Compound; System; Functional; Energy separation of the two lowest-lying electronic configurations found at an internuclear distance of 0.5 Å [eV]; Energy separation of the two lowest-lying electronic configurations found at an internuclear distance of 0.6 Å [eV]; Energy separation of the two lowest-lying electronic configurations found at an internuclear distance of 0.7 Å [eV]; Energy separation of the two lowest-lying electronic configurations found at an internuclear distance of 0.8 Å [eV]; Energy separation of the two lowest-lying electronic configurations found at an internuclear distance of 0.9 Å [eV]; Energy separation of the two lowest-lying electronic configurations found at an internuclear distance of 1 Å [eV]
pair of neutral Y and Zr atoms in vacuum; lowest electronic state identified; scalar-relativistic r²SCAN; 0.76; 0.70; 0.34; 0.35; 0.01; 0.60